DFT results

* tetragonal MnCoTeO$_6$ [#102]: r2SCAN+U electron density of states mass 0.40 m_e, effective density of conduction states at 300 K 6.4e+18 per cm³, distance to the next conduction band of its spin 0.10 eV, distance to the conduction bottom of the other spin 1.15 eV, hole mass 2.8 m_e, hole density of states mass 5.2 m_e
* rhombohedral Sr$_2$RbIO$_6$ [#148]: r2SCAN formation energy -1.87 eV per atom
* tetragonal FeScGe [#129]: r2SCAN nearest neighbours (Fe–Ge) 2.56 Å, nearest neighbours (Sc–Ge) 2.76 Å
* orthorhombic ScY$_3$P$_4$ [#65]: r2SCAN absorption of a small sphere in water (400 to 700 nm) 12 μm²/μm³, absorption of a small sphere in water (700 to 1350 nm) 4.1 μm²/μm³
* MgVRhIr [P4mm]: r2SCAN absorption of a small sphere in water (400 to 700 nm) 11 μm²/μm³, absorption of a small sphere in water (700 to 1350 nm) 4.5 μm²/μm³
* orthorhombic Rh$_5$Ba$_2$Sb$_4$ [#69]: r2SCAN resistivity times mean free path along worst axis 42.3 ×10⁻¹⁶ Ω m²
* α-NbO$_2$: r2SCAN electron mass (in the ab plane) 2.5 m_e, electron mass (along c) 4.9 m_e; vs observed: electron mass = 13 m_e
* Pd3BiP [Imma]: r2SCAN plasma frequency 4.31 eV, rms Fermi velocity 6.21 ×10⁵ m/s, resistivity times mean free path 17.3 ×10⁻¹⁶ Ω m², lowest plasma frequency 4.09 eV, highest plasma frequency 4.56 eV, resistivity times mean free path along best axis 14.7 ×10⁻¹⁶ Ω m²
* Y3Mg3PtAu2 [P-62m]: r2SCAN volume 22.2 Å³ per atom
* Fe2(PO4)Cl [C2/c]: r2SCAN+U electron mass (at 3° from a) 34 m_e
* hexagonal Fe$_3$Zr$_2$Ge [#194]: r2SCAN formation energy -0.39 eV per atom
* tetragonal In$_2$Zn$_2$Ag [#127]: r2SCAN states at the Fermi level per eV per atom of its element (Ag 4d) 0.040, states at the Fermi level per eV per atom of its element (Zn 3d) 0.008, states at the Fermi level per eV per atom of its element (In 5s) 0.10, states at the Fermi level per eV per atom of its element (In 5p) 0.38